Within DFT-r2SCAN, monoclinic GaHf3SiZr in C2, monoclinic is found to have an average distance from Zr to its 15 nearest neighbors of 3.210 Å and an average distance from Hf to its 15 nearest neighbors of 3.209 Å.